We ran r²SCAN+rVV10 on Gd-substituted wurtzite GaN (16.7% cation-site substitution) ((0001) growth plane, +2% biaxial strain, disorder represented by a single quasi-random Ga$_{40}$Gd$_{8}$N$_{48}$ supercell) (remark: not checked against measurements) and found that its static dielectric tensor component ε$_{11}$ = ε$_{22}$ at constant strain (3 ∥ c) is 11.43 and its static dielectric constant along c at fixed strain is 13.35.
When strontium- and tin-codoped wurtzite AlN, with 4.17% and 4.17% of cation sites occupied, respectively (cell and ions relaxed to zero stress, single Al$_{44}$Sr$_{2}$Sn$_{2}$N$_{48}$ SQS cell) is calculated with r²SCAN, the static dielectric tensor component ε$_{11}$ = ε$_{22}$ at constant strain (3 ∥ c) is 8.32 and the static dielectric constant along c at fixed strain is 10.56.
When zirconium-doped wurtzite AlN (6.25% of the cation sites) with 2.08% compensating cation vacancies ((0001) growth plane, +2% biaxial strain, disorder represented by a single quasi-random Al$_{44}$Zr$_{3}$N$_{48}$ supercell) is calculated with r²SCAN+rVV10 (remark: not checked against measurements), the static dielectric tensor component ε$_{11}$ = ε$_{22}$ at constant strain (3 ∥ c) is 8.69 and the static dielectric constant along c at fixed strain is 12.12.
When magnesium- and silicon-codoped wurtzite Al$_{0.75}$Sc$_{0.25}$N, with 2.08% and 2.08% of cation sites occupied, respectively (cell and ions relaxed to zero stress, single Al$_{34}$Sc$_{12}$SiMgN$_{48}$ SQS cell) is calculated with HSE, the static dielectric tensor component ε$_{11}$ = ε$_{22}$ at constant strain (3 ∥ c) is 8.92 and the static dielectric constant along c at fixed strain is 11.80.
When zinc- and hafnium-codoped wurtzite Al$_{0.75}$Sc$_{0.25}$N, with 4.17% and 4.17% of cation sites occupied, respectively (cell and ions relaxed to zero stress, single Al$_{32}$Sc$_{12}$Hf$_{2}$Zn$_{2}$N$_{48}$ SQS cell) is calculated with r²SCAN, the static dielectric tensor component ε$_{11}$ = ε$_{22}$ at constant strain (3 ∥ c) is 9.46 and the static dielectric constant along c at fixed strain is 12.71.
We ran DFT-LDA on In-substituted wurtzite GaN (16.7% cation-site substitution) ((0001) growth plane, +3% biaxial strain, disorder represented by a single quasi-random Ga$_{40}$In$_{8}$N$_{48}$ supercell) (remark: not checked against measurements) and found that its static dielectric tensor component ε$_{11}$ = ε$_{22}$ at constant strain (3 ∥ c) is 11.43 and its static dielectric constant along c at fixed strain is 11.96.
When GaN (wurtzite) ((0001) thin film under +3% biaxial strain) is calculated with r²SCAN (remark: not checked against measurements), the static dielectric tensor component ε$_{11}$ = ε$_{22}$ at constant strain (3 ∥ c) is 10.69 and the static dielectric constant along c at fixed strain is 10.96.
We ran HSE on Dy-substituted wurtzite GaN (8.33% cation-site substitution) (cell and ions relaxed to zero stress, single Ga$_{44}$Dy$_{4}$N$_{48}$ SQS cell) (remark: not checked against measurements) and found that its static dielectric tensor component ε$_{11}$ = ε$_{22}$ at constant strain (3 ∥ c) is 9.77 and its static dielectric constant along c at fixed strain is 11.21.
When wz-Al$_{0.75}$Sc$_{0.25}$N with O impurities on 6.25% of anion lattice sites, compensated by vacancies on 2.08% of cation lattice sites ((0001) growth plane, -3% biaxial strain, disorder represented by a single quasi-random Al$_{35}$Sc$_{12}$N$_{45}$O$_{3}$ supercell) is calculated with r²SCAN+rVV10 (remark: not checked against measurements), the static dielectric tensor component ε$_{11}$ = ε$_{22}$ at constant strain (3 ∥ c) is 8.59 and the static dielectric constant along c at fixed strain is 10.56.
We ran r²SCAN on Gd-substituted wurtzite AlN (33.3% cation-site substitution) ((0001) growth plane, +1% biaxial strain, disorder represented by a single quasi-random Al$_{32}$Gd$_{16}$N$_{48}$ supercell) (remark: not checked against measurements) and found that its static dielectric tensor component ε$_{11}$ = ε$_{22}$ at constant strain (3 ∥ c) is 11.01 and its static dielectric constant along c at fixed strain is 14.48.
When wurtzite Zn0.67Mg0.33O with Be on 8.33% of the cation sites (stress-free, one quasi-random Zn28Mg16Be4O48 cell) is calculated with DFT-LDA (remark: not checked against measurements), the static dielectric tensor component ε$_{11}$ = ε$_{22}$ at constant strain (3 ∥ c) is 7.64 and the static dielectric constant along c at fixed strain is 8.52.
When calcium- and hafnium-codoped wurtzite GaN, with 8.33% and 8.33% of cation sites occupied, respectively ((0001) growth plane, 0% biaxial strain, disorder represented by a single quasi-random Ga$_{40}$Ca$_{4}$Hf$_{4}$N$_{48}$ supercell) is calculated with DFT-LDA (remark: not checked against measurements), the static dielectric tensor component ε$_{11}$ = ε$_{22}$ at constant strain (3 ∥ c) is 10.55 and the static dielectric constant along c at fixed strain is 12.56.
We ran r²SCAN+rVV10 on calcium- and silicon-codoped wurtzite GaN, with 16.7% and 16.7% of cation sites occupied, respectively ((0001) growth plane, -2% biaxial strain, disorder represented by a single quasi-random Ga$_{32}$Ca$_{8}$Si$_{8}$N$_{48}$ supercell) (remark: not checked against measurements) and found that its static dielectric tensor component ε$_{11}$ = ε$_{22}$ at constant strain (3 ∥ c) is 10.07 and its static dielectric constant along c at fixed strain is 11.84.
When Lu-substituted wurtzite GaN (8.33% cation-site substitution) (cell and ions relaxed to zero stress, single Ga$_{44}$Lu$_{4}$N$_{48}$ SQS cell) is calculated with r²SCAN (remark: not checked against measurements), the static dielectric tensor component ε$_{11}$ = ε$_{22}$ at constant strain (3 ∥ c) is 9.89 and the static dielectric constant along c at fixed strain is 11.20.
When lanthanum-doped wurtzite Zn$_{0.67}$Mg$_{0.33}$O (8.33% of the cation sites) with 4.17% compensating cation vacancies (cell and ions relaxed to zero stress, single Zn$_{26}$Mg$_{16}$La$_{4}$O$_{48}$ SQS cell) is calculated with HSE (remark: not checked against measurements), the static dielectric tensor component ε$_{11}$ = ε$_{22}$ at constant strain (3 ∥ c) is 9.08 and the static dielectric constant along c at fixed strain is 11.14.
We ran r²SCAN on La-substituted wurtzite Al$_{0.67}$Sc$_{0.33}$N (16.7% cation-site substitution) ((0001) growth plane, +3% biaxial strain, disorder represented by a single quasi-random Al$_{24}$Sc$_{16}$La$_{8}$N$_{48}$ supercell) (remark: not checked against measurements) and found that its static dielectric tensor component ε$_{11}$ = ε$_{22}$ at constant strain (3 ∥ c) is 13.82 and its static dielectric constant along c at fixed strain is 18.55.